Computed values

Q: What does r2SCAN give for an Ag-for-Pt substitution in cubic PtCu3 (space group No. 221) (1 out of 8)?
A: The substitution energy is 0.80 eV.

Task: estimate the HSE06 result for an Al-for-Ge substitution (site 1 of 2) in hexagonal dinickel germanide (Ni2Ge) (space group No. 189) (1 out of 9) (remark: doubtful: it relaxed to a cell whose proportions differ from the given one's by over 8%).
Answer: substitution energy -0.01 eV

Task: estimate the optB88-vdW result for a vanadium-for-As substitution in cubic Cu3AsS4 (space group No. 215) (1 out of 4) (remark: doubtful: it includes the strain energy of another functional's geometry).
Answer: substitution energy -2.50 eV

Task: estimate the AM05 result for a Bi-for-Cd substitution in tetragonal cadmium diarsenide (CdAs2) (space group No. 98) (1 out of 8) (remark: doubtful: it includes the strain energy of another functional's geometry).
Answer: substitution energy 1.25 eV

Task: estimate the r2SCAN+D3(BJ)-ATM result for a S-for-N substitution in monoclinic CaLa2SnN (space group No. 10) (1 out of 6).
Answer: substitution energy -0.24 eV

Q: What does r2SCAN+D3(BJ)+SOC give for Te substituting for I in Na2ScO6I (space group R-3) (1 in 4)?
A: The substitution energy is -1.21 eV.

Q: What does r2SCAN+SOC give for a Ga-for-Si substitution (site 4 of 4) in triclinic Sn4Si4CGe7 (space group No. 1) (1 out of 8)?
A: The substitution energy is -0.09 eV.

Task: estimate the PET-OMAD-S (machine-learned potential) result for a W-for-Ta substitution (site 2 of 2) in triclinic Ta4VMoC4 (space group No. 2) (1 out of 12).
Answer: substitution energy 0.88 eV

Task: estimate the r2SCAN result for In substituting for Mo (next to 6 Se) in NbMo3Se4Te4 (space group P3m1) (1 in 9) (remark: doubtful: it includes the strain energy of another functional's geometry).
Answer: substitution energy 2.75 eV

Task: estimate the rev-vdW-DF2 result for an I-for-Br substitution in orthorhombic RbKPdBr4 (space group No. 47) (1 out of 16) (remark: doubtful: it includes the strain energy of another functional's geometry).
Answer: substitution energy 0.37 eV

Q: What does r2SCAN give for a Mg-for-Tl substitution in cubic Fr2AgTlI6 (space group No. 225) (1 out of 4) (remark: doubtful)?
A: The substitution energy is -1.59 eV.

Task: estimate the r2SCAN result for a vanadium-for-Mn substitution in tetragonal Mn2Ga5 (space group No. 127) (1 out of 12).
Answer: substitution energy -0.44 eV

Q: What does PET-OMat-S (machine-learned potential) give for B substituting for Si (site 3 of 5) in Sn3Ge4Si5 (space group Pm) (1 in 10)?
A: The substitution energy is 0.99 eV.

Q: What does PET-OMat-S (machine-learned potential) give for a Ge-for-Fe substitution in L12 Fe3Pt (space group No. 221) (1 out of 24)?
A: The substitution energy is -0.32 eV.

Task: estimate the SevenNet-0 (machine-learned potential) result for Bi on a lattice site in cubic platinum (Pt) (space group No. 225) (1 out of 27).
Answer: substitution energy 0.07 eV

Q: What does HSE06 give for an Al-for-Si substitution in hexagonal LaPdSi (space group No. 194) (1 out of 8)?
A: The substitution energy is 0.69 eV.

Task: estimate the PBEsol result for an In-for-Zn substitution in hexagonal FrZnAs (space group No. 187) (1 out of 12).
Answer: substitution energy 0.67 eV

Q: What does HSE06 give for F substituting for O in Sr3CaIrO6 (space group R-3c) (1 in 24) (remark: doubtful: it includes the strain energy of another functional's geometry)?
A: The substitution energy is -1.41 eV.

Q: What does PBEsol give for Sr substituting for Ba in BaGa4 (space group I4/mmm) (1 in 5)?
A: The substitution energy is 0.21 eV.

Task: estimate the r2SCAN+SOC result for Cd substituting for Ag in Ag2HgGeSe3Te (space group Cm) (1 in 8) (remark: doubtful: it includes the strain energy of another functional's geometry).
Answer: substitution energy -0.59 eV

Q: What does r2SCAN give for Ta substituting for S in CaSO4 (space group P6422) (1 in 6)?
A: The substitution energy is -0.55 eV.

Q: What does HSE06 give for an As-for-Te substitution in monoclinic ordered Cd0.5Zn0.5Se0.75Te0.25 (space group No. 5) (1 out of 4)?
A: The substitution energy is 2.04 eV.

Task: estimate the HSE06 result for a B-for-N substitution (site 2 of 4) in trigonal ordered Ta0.25Nb1.75N (space group No. 156) (1 out of 16) (remark: doubtful).
Answer: substitution energy 0.70 eV

Task: estimate the rev-vdW-DF2 result for a Hg-for-Tl substitution in cubic TlPdF3 (space group No. 221) (1 out of 8) (remark: doubtful: it includes the strain energy of another functional's geometry).
Answer: substitution energy 2.08 eV

Q: What does HSE06 give for a Bi-for-Zr substitution in orthorhombic SZO (space group No. 62) (1 out of 8) (remark: doubtful: it includes the strain energy of another functional's geometry)?
A: The substitution energy is 9.10 eV.

Q: What does r2SCAN give for a Ga-for-N substitution in cubic copper(I) tetracyanoborate (CuBC4N4) (space group No. 215) (1 out of 16)?
A: The substitution energy is 4.16 eV.

Q: What does r2SCAN give for a Sb-for-Si substitution in monoclinic LaAuZn2Si (space group No. 5) (1 out of 5)?
A: The substitution energy is -0.22 eV.

Q: What does SevenNet-0 (machine-learned potential) give for In substituting for Si in CdSiAs2 (space group P-4m2) (1 in 8)?
A: The substitution energy is 0.12 eV.

Q: What does LDA give for an Au-for-Ge substitution in hexagonal germanium diiodide (GeI2) (space group No. 186) (1 out of 8) (remark: doubtful: it includes the strain energy of another functional's geometry)?
A: The substitution energy is 1.50 eV.

Task: estimate the PBEsol result for S substituting for Se (4-fold site) in Rh4InSe8 (space group I-4m2) (1 in 16).
Answer: substitution energy -0.20 eV

Q: What does r2SCAN give for a Ge-for-N substitution (6-fold site) in wurtsalt ZnZrN2 (1 out of 18)?
A: The substitution energy is 4.17 eV.

Q: What does PET-MAD-S 1.6 (machine-learned potential) give for a Zr-for-Ca substitution in hexagonal CaYS2 (space group No. 194) (1 out of 8)?
A: The substitution energy is 1.41 eV.